With r2SCAN, we obtain for KCoMn2O6 [P63/mcm] a magnetic moment of 0.00 μB/atom.